α-cristobalite SiO2(101) with a single-silanol density of 4.9 nm⁻², band of the O-C stretch of CH3 bonded to O (one mode per cell) at the reacting site after the step O-H* + Hf(MeCp)2Me(OMe) → O-Hf(MeCp)Me(OMe)* + MeCpH, 1.6 nm² cell | r2SCAN+rVV10 (remark: not checked against measurements; the product may have lower forms) | IR intensity per cell from the dynamic dipole normal to the surface: 49 km/mol